Crystal & Space group & Case & Method & Result & experimental value \\
\hline
zinc-blende GaSb & F$\bar{4}$3m, No. 216 & - & DFT-PBEsol & unit-cell parameter a 6.114 angstrom & a = 6.1 Å (cubic) \\
MgHf$_2$N$_3$I & P4/mmm, No. 123 & - & DFT (r2SCAN) & unit-cell parameter a 3.167 angstrom; cell length c 10.47 angstrom & - \\
OsGa$_3$ & P4$_2$/mnm, No. 136 & - & DFT-PBEsol & unit-cell parameter a 6.486 angstrom; cell length c 6.750 angstrom; ρ 9.342 g cm⁻³; mean nearest-neighbour distance 2.454 angstrom; min. internuclear distance 2.441 angstrom & - \\
InGaO$_3$ & - & (100) film, ~13 Å thick, indexed on the ordered crystal's axes & DFT-PBEsol & unit-cell parameter a 3.230 angstrom; b 6.015 angstrom; mean nearest-neighbour distance 1.907 angstrom; thickness between the outermost atoms 10.62 angstrom & - \\
Al$_3$BAs$_4$ & R3m, No. 160 & Zn$_{\mathrm{Al}}$ defect (site 3 of 3), substitution level 1/12 & DFT (r2SCAN) & unit-cell parameter a 3.848 angstrom; cell length c 38.53 angstrom; ⟨d⟩ from the doped site to its 4 NNs 2.411 angstrom; volumetric strain based on volume per atom -0.434 % & - \\
ordered Ge$_{0.5}$Si$_{0.5}$O$_2$ & P2$_1$, No. 4 & N$_{\mathrm{O}}$ defect (site 1 of 4), substitution level 1/16 & DFT-PBEsol & unit-cell parameter a 5.027 angstrom; b 5.025 angstrom; cell length c 7.001 angstrom; ⟨d⟩ from the doped site to its 2 NNs 1.784 angstrom; volumetric strain based on volume per atom 0.348 % & - \\
InAlO$_3$ & Cm, No. 8 & Sn$_{\mathrm{In}}$ defect (4-fold site), Sn doping level: 25% & DFT-PBEsol & unit-cell parameter a 12.08 angstrom; b 3.136 angstrom; cell length c 5.963 angstrom; ⟨d⟩ from the doped site to its 4 NNs 2.054 angstrom; volumetric strain based on volume per atom 0.638 % & - \\
InGa$_3$Se$_3$S & P3m1, No. 156 & Hg$_{\mathrm{In}}$ defect, substitution level 1/4 & PBE+D3(BJ) & unit-cell parameter a 3.816 angstrom; cell length c 15.74 angstrom; ⟨d⟩ from the doped site to its 4 NNs 2.579 angstrom; volumetric strain based on volume per atom -0.964 % & - \\
ordered Mg$_{0.6}$Zn$_{0.4}$O & I4/mmm, No. 139 & Cd$_{\mathrm{Mg}}$ defect (site 1 of 2), substitution level 1/15 & DFT (r2SCAN) & unit-cell parameter a 3.011 angstrom; cell length c 21.27 angstrom; ⟨d⟩ from the doped site to its 6 NNs 2.246 angstrom; volumetric strain based on volume per atom 1.741 % & - \\
Sb$_2$S$_2$Te & Cm, No. 8 & - & PBE+D3(BJ) & unit-cell parameter a 6.944 angstrom; b 4.009 angstrom; cell length c 9.582 angstrom; ρ 5.583 g cm⁻³; mean nearest-neighbour distance 2.819 angstrom; mean interatomic distance between sulfur and its 3 nearest neighbouring atoms 2.779 angstrom & - \\
ThCr2Si2-type BaRu2As2 & I4/mmm & Si substituting for As, 1 in 10 & DFT-PBE & unit-cell parameter a 4.208 angstrom; cell length c 12.18 angstrom; ⟨d⟩ from the doped site to its 4 NNs 2.352 angstrom; volumetric strain based on volume per atom -0.586 % & - \\
ordered Si$_{0.375}$Ge$_{0.625}$ & P$\bar{4}$3m, No. 215 & Bi$_{\mathrm{Ge}}$ defect (next to 4 Ge), substitution level 1/20 & DFT-PBE & unit-cell parameter a 5.703 angstrom; ⟨d⟩ from the doped site to its 4 NNs 2.732 angstrom; volumetric strain based on volume per atom 2.951 % & - \\